Simulation summary

C dangling bond (backed by three C, a C on a Si site of the top layer) with As in place of the C near the interface of SiO2 on the polar faces of 4H-SiC (model 4), 1.1 Å into the 4H-SiC from its (0001) silicon-face interface with SiO2 (interface 1)
functional: HISS
remark: one site in one model; the same calculation in HSE06 missed its lab check
Fermi level above the 4H-SiC VBM at which charge states +1 and 0 have equal formation energy: 0.46 eV

V_Si near the Al2O3/4H-SiC(0001) interface, 4H-SiC(000-1)/Al2O3, C face, interface 2, 4.0 Å inside the SiC, site coordination 4 C
functional: r²SCAN
remark: one site in one model; a metastable level in HSE06; the defect moves or rebonds away from this site; includes a wider rearrangement of the stack; involves a charge that breaks a bond of the interface's own; not converged with the cell's size; a broken-symmetry spin state; the same calculation in HSE06 missed its lab check
Fermi level above the 4H-SiC VBM at which charge states -1 and -2 have equal formation energy: 1.19 eV